With DFT-r2SCAN, we obtain for the (100) surface of Sc4HfAg3 (space group P4/mmm) (ending in HfAg3 over 4 Sc) a work function of 3.84 eV. With DFT-r2SCAN, we obtain for the (010) surface of YFe6Ga6 (space group Immm) (ending in YGa4 over Ga) a work function of 4.26 eV.